{"compound": "diamond (C)", "system": "lanthanum substitutional, 1 × 10²⁰ cm⁻³ neutral defects, each with 1 unpaired spin", "method": "PBEsol (partly with r²SCAN force constants) + T-matrix and Boltzmann transport", "remark": "the same calculation in r2SCAN missed its lab check; leaves out scattering by the defect's spin or reorientation; rough, as its electronic state depends on the k-points; the force constants are rough; sensitive to a small gap between the defect's levels", "lattice thermal conductivity reduction at 300 K [%]": 84, "defect-induced thermal resistivity at 300 K [m K/kW]": 2.3}